formula & system & theory & remark & result \\
\hline
clean tungsten (110) surface & reaction MoO2Cl2 → MoOCl2* + O* at a full inhibitor layer of butanethiol (bound by BuSH → C4H9* + S* + ½ H2; 2.7 per nm²), cell footprint 1.48 nm² & optB88-vdW//r2SCAN+rVV10 & not checked against measurements; from a constrained structure, not a true saddle; the inhibitors move aside, over an unknown barrier & E$_{TS}$ relative to the separated reactants -3.01 eV; E$_{TS}$(inhibited) − E$_{TS}$(uninhibited), each at its best site 1.27 eV \\
clean ruthenium (0001) surface & reaction Ta(NMe2)5 → Ta(NMe2)4* + NMe2* (Ta(NMe2)5 = pentakis(dimethylamido)tantalum) at a full inhibitor layer of aniline (bound by aniline → C6H6N* + ½ H2; 1.9 per nm²), less one molecule per cell,, cell footprint 1.57 nm² & r2SCAN+rVV10 & not checked against measurements; an unconfirmed saddle & E$_{TS}$ relative to the separated reactants -0.88 eV; surface reaction barrier starting from the adsorbed state 0.51 eV; E$_{TS}$(inhibited) − E$_{TS}$(uninhibited), each at its best site 1.44 eV \\
a-HfO$_{2}$ slab with 6.7 surface OH per nm² & reaction O-H* + MoO2Cl2 → O-MoO2Cl* + HCl at a full inhibitor layer of butylphosphonic acid (bound by BuPO3H2 + OH* → PC4H10O3* + H2O; 3.3 per nm²), cell footprint 1.19 nm² & HSE06-D3(BJ)//r2SCAN+rVV10 & not checked against measurements; one patch of a glass that a learned potential made & E$_{TS}$ relative to the separated reactants 0.05 eV; surface reaction barrier starting from the adsorbed state 0.87 eV; E$_{TS}$(inhibited) − E$_{TS}$(uninhibited), each at its best site 1.20 eV; ΔE$_{r}$ for forming the adsorbed products from the non-interacting reactants -0.12 eV; ΔE, separated reactants → separated products -0.10 eV \\
a-SiO$_{2}$ slab with 4.1 surface OH per nm² & reaction O-[C3H9Si]* + Ru(EtCp)2 → O-Ru(EtCp)* + [C3H9Si]EtCp (Ru(EtCp)2 = bis(ethylcyclopentadienyl)ruthenium) at a full inhibitor layer of hexamethyldisilazane (bound by SiMe3(NHSiMe3) + H* → SiC3H9* + SiC3H11N; 2.8 per nm²), less one molecule per cell,, cell footprint 1.45 nm² & optB88-vdW//r2SCAN+rVV10 & not checked against measurements; a higher saddle may lie on the way; from a constrained structure, not a true saddle; one patch of a glass that a learned potential made; the slab has a lower form & E$_{TS}$ relative to the separated reactants 2.72 eV; surface reaction barrier starting from the adsorbed state 3.71 eV \\